TmFe4Si2 [Pnnm]; r2SCAN (remark: 4f moments left out; the magnetic order is undecided); magnetization M: 1.3 μB per atom
triclinic Cu4VO5 [P1]; r2SCAN; magnetization M: 0.0 μB per atom
SrAg3SF [P4/nmm]; r2SCAN; magnetization M: 0.0 μB per atom
Nb3AlC2 [P63/mmc]; r2SCAN; magnetization M: 0.0 μB per atom
monoclinic Sr2Mg2Sb3 [C2/m]; r2SCAN+rVV10; magnetization M: 0.0 μB per atom
triclinic Ni4Ge5Te3 [P-1]; r2SCAN; magnetization M: 0.0 μB per atom
cubic LiCuS [F-43m]; r2SCAN+D4; magnetization M: 0.0 μB per atom
tetragonal Ga3AlSb2As2 [P-4m2]; r2SCAN+rVV10; magnetization M: 0.0 μB per atom